DFT results

With r2SCAN + SOC, we obtain for aluminum tribromide (C2/m) a spin splitting of the valence band of 0.00 meV, a linear-in-k valence-band spin-splitting parameter of 0.00 eV Å, a conduction-band spin splitting of 0.00 meV and a conduction band spin splitting parameter α_c of 0.00 eV Å.
Calculations on SBr3Cl (Pmn21) with r2SCAN + SOC yield a spin splitting of the valence band of 15 meV, a linear-in-k valence-band spin-splitting parameter of 0.28 eV Å, a conduction-band spin splitting of 70 meV and a conduction band spin splitting parameter α_c of 0.06 eV Å.
With r2SCAN + SOC, we obtain for KLiMgBr₄ (potassium lithium magnesium bromide) (P2₁/m) a spin splitting of the valence band of 0.00 meV, a linear-in-k valence-band spin-splitting parameter of 0.00 eV Å, a conduction-band spin splitting of 0.00 meV and a conduction band spin splitting parameter α_c of 0.00 eV Å.
Calculations on C₄Ca₃CdO₁₂ (R32) with r2SCAN + SOC yield a spin splitting of the valence band of 0.00 meV and a conduction-band spin splitting of 0.00 meV.
With r2SCAN + SOC, we obtain for Y₂MgSe₄ (yttrium magnesium selenide) (I-42d) a spin splitting of the valence band of 8 meV, a linear-in-k valence-band spin-splitting parameter of 0.20 eV Å and a conduction-band spin splitting of 0.00 meV.
Calculations on Ag2Zr(SeO3)2F2 (Cmce) with r2SCAN + SOC yield a spin splitting of the valence band of 0.00 meV, a linear-in-k valence-band spin-splitting parameter of 0.00 eV Å, a conduction-band spin splitting of 0.00 meV and a conduction band spin splitting parameter α_c of 0.00 eV Å.
Calculations on Ca3Ce2ThN6 (C2/m) with r2SCAN + SOC yield a spin splitting of the valence band of 0.00 meV, a linear-in-k valence-band spin-splitting parameter of 0.00 eV Å, a conduction-band spin splitting of 0.00 meV and a conduction band spin splitting parameter α_c of 0.00 eV Å.
With r2SCAN + SOC, we obtain for RbMgSn intermetallic (C2/m) a spin splitting of the valence band of 0.00 meV, a linear-in-k valence-band spin-splitting parameter of 0.00 eV Å, a conduction-band spin splitting of 0.00 meV and a conduction band spin splitting parameter α_c of 0.00 eV Å.
Calculations on NaRa₂ReO₆ (sodium radium rhenium oxide) (Fm-3m) with r2SCAN + SOC yield a spin splitting of the valence band of 0.00 meV, a linear-in-k valence-band spin-splitting parameter of 0.00 eV Å, a conduction-band spin splitting of 0.00 meV and a conduction band spin splitting parameter α_c of 0.00 eV Å.
Calculations on strontium hydride iodide (P4/nmm) with r2SCAN + SOC yield a spin splitting of the valence band of 0.00 meV, a linear-in-k valence-band spin-splitting parameter of 0.00 eV Å, a conduction-band spin splitting of 0.00 meV and a conduction band spin splitting parameter α_c of 0.00 eV Å.
Calculations on KSrBeCl₅ (potassium strontium beryllium chloride) (C2/c) with r2SCAN + SOC yield a spin splitting of the valence band of 0.00 meV, a linear-in-k valence-band spin-splitting parameter of 0.00 eV Å, a conduction-band spin splitting of 0.00 meV and a conduction band spin splitting parameter α_c of 0.00 eV Å.
Calculations on Na₂CuMgCl₅ (sodium copper magnesium chloride) (Cmc2₁) with r2SCAN + SOC yield a spin splitting of the valence band of 69 meV, a linear-in-k valence-band spin-splitting parameter of 0.41 eV Å and a conduction-band spin splitting of 0.00 meV.
Calculations on C₇H₁₀OS₄Si (P-1) with r2SCAN + SOC yield a spin splitting of the valence band of 0.00 meV, a linear-in-k valence-band spin-splitting parameter of 0.00 eV Å, a conduction-band spin splitting of 0.00 meV and a conduction band spin splitting parameter α_c of 0.00 eV Å.
Calculations on Cl₅FRb₂Si (I4mm) with r2SCAN + SOC yield a spin splitting of the valence band of 0.00 meV and a conduction-band spin splitting of 0.00 meV.
Calculations on Ca₃CdF₈ (calcium cadmium fluoride) (Pm-3m) with r2SCAN + SOC yield a spin splitting of the valence band of 0.00 meV, a linear-in-k valence-band spin-splitting parameter of 0.00 eV Å, a conduction-band spin splitting of 0.00 meV and a conduction band spin splitting parameter α_c of 0.00 eV Å.
With r2SCAN + SOC, we obtain for C12H23NO6 (P1) a spin splitting of the valence band of 0.00 meV and a conduction-band spin splitting of 0.00 meV.
With r2SCAN + SOC, we obtain for O₅STe (P-1) a spin splitting of the valence band of 0.00 meV, a linear-in-k valence-band spin-splitting parameter of 0.00 eV Å, a conduction-band spin splitting of 0.00 meV and a conduction band spin splitting parameter α_c of 0.00 eV Å.
Calculations on Sr₃PbH₂ (strontium lead hydride) (Cmcm) with r2SCAN + SOC yield a spin splitting of the valence band of 0.00 meV, a linear-in-k valence-band spin-splitting parameter of 0.00 eV Å, a conduction-band spin splitting of 0.00 meV and a conduction band spin splitting parameter α_c of 0.00 eV Å.
Calculations on Ba₂Br₂FH (P-4m2) with r2SCAN + SOC yield a spin splitting of the valence band of 0.00 meV and a conduction-band spin splitting of 0.00 meV.
Calculations on C₆H₁₄N₈O₄S₂ (C2/c) with r2SCAN + SOC yield a spin splitting of the valence band of 0.00 meV, a linear-in-k valence-band spin-splitting parameter of 0.00 eV Å, a conduction-band spin splitting of 0.00 meV and a conduction band spin splitting parameter α_c of 0.00 eV Å.
With r2SCAN + SOC, we obtain for B₃Br₃H₃N₃ (Pnma) a spin splitting of the valence band of 0.00 meV, a linear-in-k valence-band spin-splitting parameter of 0.00 eV Å, a conduction-band spin splitting of 0.00 meV and a conduction band spin splitting parameter α_c of 0.00 eV Å.
With r2SCAN + SOC, we obtain for C₁₀H₁₅N₅O₄ (P2₁) a spin splitting of the valence band of 0.00 meV and a conduction-band spin splitting of 0.00 meV.
Calculations on H₅O₆Rb₂Sb (P-1) with r2SCAN + SOC yield a spin splitting of the valence band of 0.00 meV, a linear-in-k valence-band spin-splitting parameter of 0.00 eV Å, a conduction-band spin splitting of 0.00 meV and a conduction band spin splitting parameter α_c of 0.00 eV Å.
Calculations on YAlH6 (R-3m) with r2SCAN + SOC yield a spin splitting of the valence band of 0.00 meV, a linear-in-k valence-band spin-splitting parameter of 0.00 eV Å, a conduction-band spin splitting of 0.00 meV and a conduction band spin splitting parameter α_c of 0.00 eV Å.